Zr₂CoRu in P4/mmm by r²SCAN → wavelength (dip in reflectance) 620 nm, reflectance (dip in reflectance) 47 %
silver pyrosilicate (Ag₆Si₂O₇) in P2/c by r²SCAN → mean electron effective mass 0.54 m_e
Ti₄Cr₂Ga₃C₃ in C2/c by r²SCAN → electrons per atom (filled shells, Ti 3d) 2.8, band centre from the Fermi level (filled shells, Ti 3d) -2.69 eV, electrons per atom (filled shells, Cr 3d) 5.0, band centre from the Fermi level (filled shells, Cr 3d) -2.58 eV, electrons per atom (filled shells, Ga 4s) 1.2, band centre from the Fermi level (filled shells, Ga 4s) -6.40 eV
Ba₃FeSn₂O₉ in P3̄m1 by HSE06 → calculated gap of one spin 3.44 eV
La₄Te₃S in R3̄m by r2SCAN+rVV10 → plasma frequency 2.82 eV, rms Fermi velocity 4.10 ×10⁵ m/s, resistivity times mean free path 27.5 ×10⁻¹⁶ Ω m², lowest plasma frequency 2.41 eV, highest plasma frequency 3.01 eV, resistivity times mean free path along best axis 25.1 ×10⁻¹⁶ Ω m²
MnPd₃Ga in C2/c by r²SCAN → formation energy -0.55 eV/atom
Li₄CaB₁₀O₁₆(OH)₄ in Pnc2 by r²SCAN → elastic constant (C11) 150 GPa, elastic constant (C12) 34.5 GPa, elastic constant (C13) 44.6 GPa, elastic constant (C22) 163 GPa, elastic constant (C23) 32.5 GPa, elastic constant (C33) 89.5 GPa
Hf2Rh5GaB2 in P4/mbm by r²SCAN → field gradient Vzz (Hf) 10.2 ×10²¹ V/m², field gradient's asymmetry (Hf) 0.75, quadrupole coupling size (Hf) 835 MHz, highest NQR line (Hf) 168 MHz, field gradient Vzz (Ga) 1.92 ×10²¹ V/m², field gradient's asymmetry (Ga) 0.00
K3Pb2TaS6 in C2/m by HSE06 → calculated least direct gap 1.82 eV, calculated band gap with spin-orbit coupling 1.66 eV, calculated least direct gap with spin-orbit coupling 1.66 eV
SrNi2P4 in I4/mmm by r²SCAN → formation energy -0.73 eV/atom
Sr2Au4In3Bi in P-4m2 by r²SCAN → permittivity at 633 nm (ε1) -11, permittivity at 633 nm (ε2) 14
LaRh3Sn2 in P6mm by r²SCAN → elastic constant (C11) 211 GPa, elastic constant (C12) 77.5 GPa, elastic constant (C13) 89.1 GPa, elastic constant (C33) 226 GPa, elastic constant (C44) 58.7 GPa
CaAgAl in Imma by r²SCAN (remark: metallic, and in good metals electrons carry most of the heat) → bulk over shear modulus 1.65, longitudinal sound speed 5.01 km/s, transverse sound speed 2.90 km/s, mean sound speed 3.22 km/s, Debye temperature 347 K, minimum lattice thermal conductivity 0.79 W/(m K)
MgIrB in P6₂22 by r²SCAN → bulk modulus 193 GPa
yttrium disulfide (YS₂) in Pnma by r2SCAN shifted to the HSE06 gap → refractive index at long wavelengths 2.81, electronic permittivity 7.87, refractive index at 589 nm 3.07, birefringence at long wavelengths 0.372, birefringence at 589 nm 0.556, onset of direct absorption at 1 per μm 2.72 eV
Ta₂MoSi₆ in C222 by r²SCAN → unscreened plasma energy of free electrons 2.77 eV, least unscreened plasma energy over polarisations 2.09 eV, lowest plasmon 21.24 eV, sunlight absorbed by an opaque piece 51 %, daylight through a 10 nm film 18 %, width of hyperbolic range 0.00 eV